TaCoSi (space group Pnma, orthorhombic), substitutional Nb on the Ta site (NbTa), sublattice concentration 1/8 by PET-OMat-S (machine-learned potential) -> substitution energy E_sub -0.06 eV
HfTi2VO8 (space group Cm, monoclinic) by HSE06 -> calculated occupied-unoccupied gap 2.704 eV, largest local spin magnetic moment μ_spin 0.996 Bohr magnetons
Ta3VW4(110) surface (space group P4/mmm, tetragonal), 6.7-Å-thick slab by r²SCAN (remark: doubtful) -> average DOS within approximately ±0.2 eV of the Fermi level 0.876 states/eV per atom
ordered LiBa0.5Ca0.5P (space group C2/m, monoclinic) by r²SCAN -> atomic volume 22.2 Å³/atom
MgScAlO4 (space group Imma) by HSE06 -> calculated largest energy gap near the Fermi level 5.540 eV, calculated occupied-unoccupied gap 5.540 eV
Y5NiAu4(110) surface (space group P4/mmm, tetragonal), 5.0-Å-thick slab by LDA -> average DOS within approximately ±0.2 eV of the Fermi level 0.957 states/eV per atom
Sr5N2Se2 (space group C2/m, monoclinic) by r2SCAN+D4 -> effective mass of electrons 0.28 m_e
1T-PtSe2 (space group P-3m1, trigonal), neutral O at an interstitial site (O_i), supercell size: 27 atoms, chemical potential limit: Se-rich by HSE06+D3(BJ) (remark: doubtful: it includes the strain energy of another functional's geometry) -> E_form 0.07 eV
Zr2AlN (space group R-3m), neutral Zr vacancy, 52-atom cell by v2-sregTM -> average DOS within approximately ±0.4 eV of the Fermi level 0.394 states/eV per atom
Rh2Co3Ni(11-20) surface (space group P3m1, trigonal), 3.9-Å-thick slab by vdW-DF-cx (remark: doubtful: it includes the strain energy of another functional's geometry) -> surface energy per unit area 3.12 J m⁻²
La2ScPt3Si4 (space group P-4m2, tetragonal), neutral interstitial Pt (Pt_i), periodic cell with 30 atoms by r²SCAN -> largest displacement magnitude among host-lattice atoms 1.204 Å
V4ZnC2S (space group P-6m2), neutral C-on-S antisite, 32-atom cell, from the pure elements by MACE-MPA-0 (machine-learned potential) -> E_form 1.54 eV
In5Al2PAs6 (space group I-4m2), neutral In interstitial, 28-atom cell by r²SCAN -> largest displacement magnitude among host-lattice atoms 1.764 Å
Ni3GeSi (space group P-6m2), (11-20) surface, 5.7 Å film by HSE06 (remark: doubtful: it includes the strain energy of another functional's geometry) -> surface energy per unit area 1.68 J m⁻²
Co2In3 (space group P-3m1, trigonal) by r²SCAN -> cell parameter a 4.400 Å, cell length c 5.325 Å
Sn4PtS8Se2 (space group P3m1), Sb substituting for Sn (site 2 of 4), 25% Sb by HSE06+D3(BJ) -> calculated occupied-unoccupied gap 0.000 eV
Ba2CaUO6 (space group P21/c), neutral Ba-on-U antisite, 40-atom cell, from the pure elements by MACE-MPA-0 (machine-learned potential) -> E_form 13.83 eV
Ba4Sr4Ca5 (space group I4/m, tetragonal) by SOGGA -> calculated band gap 0.00 eV
Ti3MoC4(100) surface (space group I4/mmm, tetragonal), 6.4-Å-thick slab by r²SCAN -> surface energy per unit area 1.56 J m⁻²
In3NPSb (space group Cm), neutral Sb vacancy (site 2 of 2), 36-atom cell by r²SCAN -> average DOS within approximately ±0.4 eV of the Fermi level 0.140 states/eV per atom
BSe, sheet by HSE06 -> calculated largest energy gap near the Fermi level 3.867 eV, calculated occupied-unoccupied gap 3.867 eV
chalcopyrite CdSiAs2, substitutional Cl on the As site (ClAs), sublattice concentration 1/16 by GGA-PBEsol -> substitution energy E_sub 0.41 eV
Ti3W4 (space group R-3m, rhombohedral) by LDA (remark: doubtful: it includes the strain energy of another functional's geometry) -> formation energy from the elements -0.02 eV atom⁻¹
TaWGe2Si2 (space group P4/mmm) by r²SCAN -> cell parameter a 3.287 Å, cell length c 8.164 Å, density 10.66 g/cc, mean NN distance 2.645 Å, minimum interatomic distance 2.571 Å